DFT results

Within LAK on r²SCAN geometries, a Zn atom (bonded to 3 O; to 4 O without the defect; 1.99 Å from the defect) at an O vacancy (charge 0; the missing O was bonded to 1 In, 1 Ga and 2 Zn; nearest metals In at 1.9 Å, Zn at 2.0 Å, Zn at 2.2 Å, Ga at 2.3 Å and Zn at 3.6 Å) in a-InGaZnO4 (low density, 5.53 g/cc) (remark: such values missed their lab check; a learned potential made the glass) is found to have a ⁶⁷Zn NQCC (C_Q) of 28.0 MHz.